First-principles data

formula  space group  case  method  50% thermal conductivity accumulation frequency [1/cm]  90% thermal conductivity accumulation frequency [1/cm]
NiPdGaF₆  No. 15  temp. 300 K  r2SCAN+U  48  160